First-principles data

At the rev-vdW-DF2 level, a 6-atom Ni cluster on α-cristobalite SiO2(101) with 2.4 OSiMe3 and 2.4 OH per nm² (lowest form found, unreacted with the surface) (remark: the same calculation in r2SCAN+rVV10 missed its lab check; may include a change of the surface itself; an atom lies within the surface; rests on an intact structure that is metastable against reacting with the surface) shows an E_form per atom (vs. bulk metal) of 2.05 eV, a binding energy relative to separate adsorbed clusters of 4 and 2 atoms (positive if bound) of 2.56 eV and a binding energy relative to separate adsorbed clusters of 3 and 3 atoms (positive if bound) of 2.23 eV.